DFT results

hexagonal GeNNa (P6$_{3}$mc) | HSE06+D3 | ΔH$_{f}$: -0.3 eV atom⁻¹
triclinic Al$_{8}$Be$_{8}$MoN$_{24}$Si$_{7}$ (P1) | r²SCAN (remark: the magnetic order is undecided) | total magnetic moment per atom: 0.0 Bohr magnetons per atom